Calculated properties

Calculations on Ba₃NiRh [#187] with r2SCAN+rVV10 yield a formation energy of -0.1 eV per atom. With r2SCAN+rVV10, we obtain for Na2SnP2 [Pnma] a formation energy of -0.4 eV per atom. Calculations on Rh₄Cu₂Ge₂H [#5] (treated as non-magnetic) with r2SCAN yield a formation energy of -0.3 eV per atom. With r2SCAN, we obtain for BaScPd₂ [#129] a formation energy of -0.6 eV per atom. With r2SCAN, we obtain for LaNiBC [#129] a formation energy of -0.4 eV per atom. With PBE, we obtain for Ba₂IrAu [#225] a formation energy of -0.3 eV per atom. Calculations on CuAu-I-type MnNi with PBE yield a formation energy of -0.1 eV per atom. Calculations on TbRhSi3 [I4mm] with r2SCAN yield a formation energy of -0.8 eV per atom. Calculations on TiBr [R-3m] with r2SCAN+rVV10 yield a formation energy of -1.0 eV per atom. With r2SCAN+rVV10, we obtain for HfSnO₄ [#65] a formation energy of -2.9 eV per atom. Calculations on Cs₂Sn₂O₃ [#31] with r2SCAN+rVV10 yield a formation energy of -1.6 eV per atom. Calculations on CsNaCO3 [C2221] with r2SCAN yield a formation energy of -1.8 eV per atom. Calculations on CsLaAu₄ [#191] with r2SCAN yield a formation energy of -0.6 eV per atom. Calculations on AcMg₂Pd₂ [#129] with r2SCAN yield a formation energy of -0.6 eV per atom. With PBE, we obtain for CaPtAl₂ [#63] a formation energy of -0.9 eV per atom. With r2SCAN+rVV10, we obtain for SrZr₂TeS₃ [#139] a formation energy of -1.9 eV per atom. With r2SCAN, we obtain for NbSiP [#129] a formation energy of -0.7 eV per atom. Calculations on BaAlAc3Te3 [Pm-3m] with r2SCAN+rVV10 yield a formation energy of -1.5 eV per atom. With r2SCAN+rVV10, we obtain for AuInCl₆ [#5] (treated as non-magnetic) a formation energy of -0.9 eV per atom. Calculations on ReAlSi [Fdd2] with r2SCAN yield a formation energy of -0.4 eV per atom. Calculations on Os₄B₅ [#194] with r2SCAN yield a formation energy of -0.2 eV per atom. With r2SCAN+rVV10, we obtain for H₂Si₂O₃ [#150] a formation energy of -1.9 eV per atom. With vdW-DF-cx, we obtain for LaHCl [R-3m] a formation energy of -1.5 eV per atom. Calculations on Y2Os2I [P-6m2] with r2SCAN yield a formation energy of -0.6 eV per atom.